## CdCNi₃ (space group Pm-3m), cell parameters taken from MgCNi₃
DFT (PBEsol) results
magnetization M: 0.00 μB/atom

## LuNi₂Sn intermetallic (space group Fm-3m), cell parameters taken from LiNi₂Sn
DFT (PBEsol) results
magnetization M: 0.00 μB/atom